defective SrTiO$_{3}$ in the perovskite structure with 1 O vacancy and 2 Ti-site Ga per 4 f.u. (lowest arrangement found, stress-free, space group Amm2, pseudocubic axes a ≤ b ≤ c) was studied in DFT (PBEsol) (remark: the same calculation in PBEsol on the r2SCAN+rVV10 structure missed its lab check), where its clamped-ion permittivity ε$_{∞}$,a equals 4.77, its ε$_{∞}$ along b equals 5.04 and its high-frequency dielectric constant along c equals 4.60.

Within RPBE//rev-vdW-DF2, adsorbed CH$_{3}$NH$_{2}$ on Co(0001) (remark: the same calculation in rev-vdW-DF2 missed its lab check) is found to have a ΔE$_{ads}$ (negative for stable adsorption) of -0.39 eV and a formation energy relative to CH$_{4}$(g), NH$_{3}$(g) and H$_{2}$(g) of 0.77 eV.

Within r2SCAN+rVV10, a free-standing (112) slab of tetragonal (P42/nmc) Hf$_{0.5}$Zr$_{0.5}$O$_{2}$ with 8 cation layers (hkl for a 3.6 × 3.6 × 5.2 Å cell, Hf/Zr planes alternating, 1 × (O → NH) per face per 37 Å²) (remark: not checked against measurements; it may have no barrier to the lower form; sensitive to the arrangement of H; only metastable; the k-mesh can miss a band edge) is found to have a higher of the two faces' vacuum levels minus the valence band edge energy of 5.60 eV, an ionization energy of the surface with the lower vacuum level of 4.90 eV, an electron affinity (EA) at the higher-vacuum-level face of 2.59 eV, a lower-vacuum-level-side electron affinity of 1.89 eV and a computed energy band gap (counting any surface states) of 3.01 eV.

gaseous SiClBrI⁺ (singlet, cation of: bromochloroiodosilyl radical) was studied in ωB97X-D3(BJ), where its vibrational wavenumber in the harmonic approximation (mode 1 out of 6, lowest first) equals 108 cm^-1, its vibrational wavenumber in the harmonic approximation (mode 2 out of 6, lowest first) equals 142 cm^-1, its vibrational wavenumber in the harmonic approximation (mode 3 out of 6, lowest first) equals 205 cm^-1, its vibrational wavenumber in the harmonic approximation (mode 4 out of 6, lowest first) equals 303 cm^-1, its vibrational wavenumber in the harmonic approximation (mode 5 out of 6, lowest first) equals 600 cm^-1 and its vibrational wavenumber in the harmonic approximation (mode 6 out of 6, lowest first) equals 707 cm^-1.

The etch step (*O)3Si(CH3) + HF(g) + H2O(g) → (*O)2SiF(CH3) + *OH + H2O(g) (HF breaking the Si-O back bond, with H2O as the proton's relay) on amorphous SiO2 with 4.1 Si-CH3 per nm² (at the Si that starts bonded to O at 1.62, O at 1.64, O at 1.67 and C at 1.85 Å, whose 1.62 Å bond breaks, 1.45 nm² cell) was studied in rev-vdW-DF2//r2SCAN+rVV10 (remark: not checked against measurements; one patch of a glass that a learned potential made; one site of one small amorphous model), where its simultaneous adsorption energy of both reactant molecules (below zero when bound) equals -1.05 eV and its energy of the separated products relative to the separated reactants for the best site found equals -2.04 eV.

An O atom (neighbours Zn at 1.88 Å (which has 4 O), Zn at 1.97 Å (4 O), In at 2.06 Å (4 O); H at 2.29 Å; 2.29 Å from the defect) with the most spin in its sphere at interstitial H (charge 0; as H on metal; nearest metals Zn at 1.7 Å, In at 2.1 Å, In at 3.0 Å, In at 3.1 Å and In at 3.2 Å) in a-InZnO (In:Zn = 5:1) was studied in HSE06 on r2SCAN geometries (remark: a learned potential made the glass; the structure isn't a minimum in HSE06; this form is never the stable one in HSE06), where its N$_{s}$↑ − N$_{s}$↓ in the atom's PAW sphere equals 0.007 electrons and its p-projected spin density integrated over the atomic PAW sphere equals 0.308 electrons.

The reaction AsH3(g) → AsH2* + H* (dissociative adsorption) at neighbouring atoms of two dimers in one row (bare Si and bare Si) on clean Si(001)-2x1 (lateral cell area of 2.36 nm²) was studied in HSE06-D3(BJ)//r2SCAN+rVV10 (remark: r2SCAN+rVV10 missed its lab check on barriers; a state with two lone dangling bonds may have a lower, spin-polarized form), where its E$_{a}$ from the adsorbed state equals 0.31 eV, its transition-state energy relative to the separated reactants equals -0.89 eV and its reverse reaction barrier equals 1.53 eV.

Within DD-PBE0, an O vacancy in amorphous Ga-Zn oxide (Ga:Zn = 1:2) (156-atom sample no. 6) (remark: a learned potential made the glass; not checked against measurements) is found to have a long-range diffusion barrier relative to the most stable site, q = +2 of 1.16 eV.